Calculated properties

When interstitial H complexed with a Si vacancy in zinc-blende Si0.5Ge0.5 (ordered compound, not a random alloy, M_tot(q = 0) = 1 μB, M_tot(q = -1) = 2 μB) is calculated with DFT (r2SCAN) (remark: the spin is unsure; such energies were too low in their lab check), the vertical emission energy if radiative (electron capture at charge 0) is 0.40 eV, the vertical photoionization energy (electron release from charge -1) is 0.56 eV, the vertical emission energy if radiative (hole capture at charge -1) is 0.22 eV and the vertical photoionization energy (hole release from charge 0) is 0.37 eV. When gaseous As(OH)(OiPr)2 (name: hydroxydiisopropoxyarsine) is calculated with binary-encounter-Bethe (BEB) theory on Hartree-Fock orbitals with an ωB97M-V threshold (remark: not checked against measurements), the electron energy at the peak of the ionization cross section is 82 eV. We ran DFT (r2SCAN) on an In atom (bonded to 5 O; 3.02 Å from the defect) at two interstitial H from a split H2 (charge 0; as one H on metal and a hydroxyl; the metals nearest to either H are In at 1.7 Å, Ga at 2.5 Å, In at 2.7 Å, In at 2.8 Å and In at 3.0 Å) in amorphous In-Ga-O with In:Ga = 2:1 (remark: such values missed their lab check, which had only other elements; a learned potential made the glass) and found that its quadrupole coupling C_Q of ¹¹⁵In is 309 MHz and its field-gradient asymmetry η is 0.18. We ran DFT (r2SCAN) on an O vacancy complexed with N replacing O in tetragonal rutile SnO2 (charge +1, Cs but nearly C2v symmetry, local vibrational mode: the only one) and found that its share of the mode's kinetic energy (on the defect's N) is 0.89, its share of the mode's kinetic energy (on a Sn 1.98 Å from the defect's N, the higher in share of 2 such) is 0.02, its share of the mode's kinetic energy (on a Sn 1.98 Å from the defect's N, the lower in share of 2 such) is 0.02 and its angle of the motion from the c axis (for the defect's N) is 0 degrees. When an In atom (bonded to 6 O; 3.83 Å from the defect) at an O vacancy (charge +2; the missing O was bonded to 2 In and 1 Ga; nearest metals Ga at 2.3 Å, In at 2.5 Å, In at 2.5 Å, Ga at 2.6 Å and In at 2.9 Å) in amorphous In-Ga-O with In:Ga = 3:1 is calculated with HSE06 on r2SCAN geometries (remark: such values missed their lab check, which had only other elements; a learned potential made the glass), the quadrupole coupling C_Q of ¹¹⁵In is 79 MHz. When a single B-for-Ni substitution 1.4 Å under the terminating Al plane of NiAl(100) (B shifts off the site during geometry optimization) is calculated with RPBE on rescaled rev-vdW-DF2 geometries (remark: the same calculation in rev-vdW-DF2 missed its lab check on pure metals; the clean slab may be magnetic), the substitution energy (B taken from gaseous BH3 minus 3/2 H2, Ni returned to ferromagnetic solid Ni) is 0.25 eV. We ran rev-vdW-DF2 on the reaction Ru(CH2CHCHCH2)(PhEt)* → Ru(CH2CHCHCH2)* + PhEt* on Ru(10-15) precovered with 5.9 NH per nm² (1.69 nm² cell, PhEt: ethylbenzene) (remark: the barrier may be far too high, as the path may not begin at the reactant's lowest pose; the layer rearranges into a higher form than its reference, and a lower one may exist; the search may have missed a lower arrangement of the layer) and found that its Ru-C distance in the transition state (breaking bond) is 2.39 Å, its magnitude of the transition state's imaginary frequency (rigid slab) is 109 cm-1, its net Bader charge on the adsorbate in the transition state is -0.57 e and its zero-point correction to the forward barrier is -0.03 eV. When F at the coincidence interface of Cu(111) with Ta-terminated trigonal Ta2N(0001) (one solute atom per 0.72 nm², matched at 13:9 surface cells, rotated by 13.9°, Ta2N strained by -1.2% and -1.2%) is calculated with DFT (r2SCAN) (remark: not checked against measurements; an idealized interface, with no sites tried inside the Ta2N; the conductor would break within itself first), the free-surface segregation energy from a substitutional site in bulk Cu (negative if bound) (solute on the Ta2N fracture surface) is -3.98 eV. We ran r2SCAN+rVV10 on CoCp(CO)2 adsorbed on bare bixbyite In2O3(111) (molecular adsorbate, areal density 0.56 nm⁻²) (remark: not checked against measurements) and found that its adsorption energy (negative if bound) is -1.31 eV. We ran HSE06 ΔSCF on r2SCAN+rVV10 geometries on a C atom (in a molecule with no bond to the surface; bonded to 2 H and 2 C) of intact adsorbed (3-aminopropyl)triethoxysilane on α-cristobalite SiO2(101) slab terminated by 2.4 Me3SiO and 2.4 OH groups per nm² of surface (surface coverage 0.61 nm⁻²) (remark: its lab check passed, but had no case like this; one of several forms of this termination) and found that its core-level C 1s binding energy (from the vacuum level of the adsorbate-free surface, calibrated to one measured line) is 289.74 eV. We ran r2SCAN+rVV10 on the ligand transfer F* + TiCl4 → Cl* + TiFCl3, which hands Cl to a top Sc atom (originally bonded to 5 F) on ScF3(100) at its fivefold site (surface unit cell of 1.62 nm²) (remark: not checked against measurements) and found that its adsorption energy before reaction (negative if bound) is -1.74 eV, its reaction energy (from the separated reactants to the separated products) is -0.17 eV, its reaction energy (from the separated reactants to the adsorbed products, before desorption) is -0.95 eV and its desorption energy of the gaseous product is 0.78 eV. When an interstitial H atom close to the interface of a-Al2O3 with bixbyite-type In2O3(001) (interface 1, 2.3 Å deep in bixbyite In2O3, binds 1 O when in charge state +1 and 2 In when in charge state -1) is calculated with hybrid DFT (HSE06) (remark: one site in one model; one charge is only metastable; its depth differs with its charge; this method missed its lab check; includes rebonding), the mass-weighted displacement ΔQ between the charge states (+1/-1) is 14.5 amu^½ Å. We ran r2SCAN ΔSCF on a hydroxyl's O at an O vacancy holding two H (charge +2) in amorphous In-Ga-Zn-O (In:Ga:Zn = 5:1:3) (remark: a learned potential made the glass; without the cell's charged background, about 0.2 eV higher per unit of positive charge; some sites include a lasting rearrangement of the glass) and found that its core-level O 1s binding-energy shift (relative to its element's mean in the defect-free film, mean over 6 sites) is 1.40 eV, its core-level O 1s binding-energy shift (relative to its element's mean in the defect-free film, lowest of 6 sites) is 0.97 eV, its core-level O 1s binding-energy shift (relative to its element's mean in the defect-free film, highest of 6 sites) is 1.66 eV, its core-level O 1s binding-energy shift (relative to its element's mean in the defect-free film, mean over the 3 sites where it's bonded to 3 In) is 1.24 eV and its core-level O 1s binding-energy shift (relative to its element's mean in the defect-free film, mean over the 3 sites where it's bonded to 1 In and 2 Zn) is 1.55 eV. When the three-step Rh(CH2CHCH2)(CO)2/SiCl4/H2 thermal ALD process for RhSi on Si-terminated RhSi(011) (MnP type, b < a < c setting) (doses: 10 Pa for 2 s then 100 Pa for 10 s then 100 Pa for 10 s, with 5 s purges) is calculated with a mean-field microkinetic model on rev-vdW-DF2 (worse than guessing on published processes) (remark: this model missed its lab check; growth from the precursor alone may be false; the model has no sink for the precursor's carbon, so any that stays limits growth; self-limited growth, off the film's composition), the net Si growth per cycle (200 °C) is 0.00 atoms/nm². When the etch step (*Ge)2(*GeH)Ge• + CH3F(g) → (*Ge)2(*GeH)GeF + CH3(g) (the dangling bond taking F from CH3F) on Ge(100)-(2×1), with one H on each dimer atom (1.28 nm² cell) is calculated with HSE06-D3(BJ)//r2SCAN+rVV10 with a ωB97M-V cluster correction (remark: r2SCAN+rVV10 missed its lab check on barriers; semilocal DFT tends to lower or remove radicals' barriers), the activation barrier (from the adsorbed state) is 1.43 eV, the transition-state energy (relative to the separated reactants) is 1.22 eV, the reverse barrier (from the adsorbed products) is 1.32 eV and the overall barrier (largest rise from any state to a later one, desorption included) is 1.43 eV. When Pd on Ga's site in β-Ga2O3 (space group C2/m) (on the Ga site with 6 O neighbours at a mean 2.00 Å, net spin 0 μB at charge +1 and 1 μB at charge 0) is calculated with DFT (r2SCAN), the mass-weighted displacement ΔQ between the charge states (+1/0) is 1.85 amu^½ Å and the largest displacement of an atom between the charge states (+1/0) is 0.22 Å. We ran RPBE on ZnS (space group F-43m) (in shear on (111) along [11-2], other stresses relaxed) (remark: the same calculation in r2SCAN missed its lab check; another distortion may set in much earlier) and found that its ideal shear strength (first peak of the true stress) is 5.70 GPa. We ran ωB97M-V//ωB97X-D3(BJ) on the gas-phase oxidative addition Mo(EtCp)2 + SiH4 → MoH(EtCp)2(SiH3) (remark: spin-contaminated) and found that its Eckart tunneling factor at the highest transition state (100 °C, singlet path) is 1, its Eckart tunneling factor at the highest transition state (200 °C, singlet path) is 1, its Eckart tunneling factor at the highest transition state (300 °C, singlet path) is 1 and its Eckart tunneling factor at the highest transition state (400 °C, singlet path) is 1. We ran HSE06 on r2SCAN geometries on an O atom (of a hydroxyl; neighbours Ga at 2.09 Å (which has 5 O), In at 2.23 Å (5 O), In at 2.35 Å (6 O); H at 1.007 Å; 1.01 Å from the defect) at interstitial H (charge +1; as a hydroxyl; nearest metals Ga at 2.3 Å, In at 2.4 Å, In at 2.6 Å, Ga at 2.7 Å and In at 2.9 Å) in amorphous In-Ga-O with In:Ga = 1:2 (remark: such values missed their lab check; a learned potential made the glass; the sign means little, as η is near 1) and found that its quadrupole coupling C_Q of ¹⁷O is -2.97 MHz and its field-gradient asymmetry η is 0.98. When an O atom (bonded to 2 In and 2 Zn; 2.97 Å from the defect) at an O vacancy holding one H (charge +1; as H on metal; the missing O was bonded to 3 In and 1 Zn; nearest metals In at 2.1 Å, In at 2.2 Å, Zn at 2.6 Å, In at 2.7 Å and Zn at 2.9 Å) in amorphous In-Ga-Zn oxide (In:Ga:Zn = 3:1:1) is calculated with LAK on r2SCAN geometries (remark: such values missed their lab check; a learned potential made the glass), the quadrupole coupling C_Q of ¹⁷O is 3.14 MHz. We ran r2SCAN+rVV10 on an O dangling bond backed by a single Si near the interface of amorphous SiO2 deposited on monolayer MoS2 (distance from interface 1 into the amorphous SiO2: 0.5 Å) (remark: one site in one model; includes a wider rearrangement of the stack; the same calculation in HSE06 missed its lab check) and found that its transition level above valence band of monolayer MoS2 (+1/-1) is 0.73 eV. We ran r2SCAN-D4//ωB97X-D3(BJ) on the gas-phase ligand exchange PtH(MeCp)(CH3)2 + BH3 → PtH2(MeCp)(CH3) + BH2CH3 (remark: not checked against measurements) and found that its reaction enthalpy at 298 K is -79.4 kJ/mol. We ran r2SCAN with semicore states on an O atom (bonded to 2 Ga and 2 Zn at 1.92 to 2.09 Å) in amorphous Ga-Zn-O with Ga:Zn = 1:1 (defect-free, melt-quenched sample 8) (remark: such values missed their lab check; a learned potential made the glass) and found that its quadrupole coupling C_Q of ¹⁷O is 3.16 MHz. We ran LAK on r2SCAN geometries on an O atom (bonded to 2 Ga and 2 Zn at 1.84 to 2.10 Å) in amorphous Ga-Zn oxide (Ga:Zn = 5:1) (defect-free, quenched sample 3) (remark: such values missed their lab check; a learned potential made the glass; the sign means little, as η is near 1) and found that its quadrupole coupling C_Q of ¹⁷O is -3.27 MHz.